DFT results

LDA on r²SCAN+rVV10 geometries predicts that an unsupported (011) nanosheet comprising 8 cationic layers of orthorhombic Pca21-Hf₀.₅Zr₀.₅O₂ (P ∥ c, alternating Hf/Zr planes, 1 × (OH⁻ on the P+ face, H⁺ on the P− face) adsorbed per 37 Å²) (remark: not checked against measurements; the bare film is only metastable) has a total-energy change per pair of compensating surface charges, relative to the bare film, with H₂O consumed (negative if favored) of -2.949 eV.
r²SCAN+rVV10 gives a substrate-free HfO₂ film 6 cation layers thick, cut parallel to the (001) plane of the tetragonal P42/nmc crystal (indexed with a = 3.6 Å, b = 3.6 Å, c = 5.2 Å, coverage of 2 HF per 25 Å² on each surface) (remark: not checked against measurements; the bare film is only metastable; it may have no barrier to the lower form; only metastable) a [E(slab + n HF) − E(bare slab) − n E(HF)]/n of -1.842 eV.